Bi2Te2Se, freestanding sheet, under an in-plane biaxial strain of +3% by LDA → direction-averaged hole mass m_h (harmonic mean) 0.577 m_0
trigonal InGa5P6 in P3m1 by PBEsol → direction-averaged hole mass m_h (harmonic mean) 0.305 m_0, G_H 47.53 GPa, Hill Young's modulus E_H 119.2 GPa, C11 148.7 GPa, C12 51.84 GPa